Computed values

When Sc2Ti11Mo8Pt3B24 (Pmmm) is calculated with PBEsol, the volume per atom is 10.3 Å3/atom.

We ran r²SCAN on K₄Li₂Ba₃Mg₃H₁₈ (P3̄m1) and found that its calculated density is 2.51 g/cm³, its decomposition energy (negative if stable) is 56 meV atom⁻¹ and its cohesive energy (E_coh) is 2.42 eV atom⁻¹.

We ran r²SCAN on Sc2HfGa (P-3m1) and found that its formation energy from the elements is -0.35 eV atom⁻¹.

We ran r²SCAN on Mn₂RhAg (P4/mmm) and found that its volume per atom is 15.1 Å3/atom.

We ran r2SCAN+rVV10, against HSE06's band edges on nickel replacing copper in chalcopyrite CuAlTe₂ and found that its donor ionization energy is 1.82 eV, its defect acceptor level above the valence band edge is 1.26 eV, its energy separation between the deepest defect level and the nearest band edge is 1.00 eV, its acceptor PL peak energy is 1.09 eV and its classical carrier capture barrier ΔE_b is 1.67 eV.

We ran r²SCAN on Li₄Ta₇PoO₂₂ (R3̄) and found that its magnetic moment is 0.00 μ_B/atom.

When Cu2Ni3Mo2O10 (R-3m) is calculated with r2SCAN+U, the magnetic moment is 0.00 μ_B/atom.

We ran r2SCAN+rVV10 on a (122) slab of Al₂SbAs (Pmn2₁) and found that its specific surface energy is 0.83 J/m^2.